DFT results

With DFT-PBEsol, we obtain for the (110) facet of Nb2CN in P4/mmm (thickness t = 4.4 Å) a surface energy per unit area of 1.59 J/m2.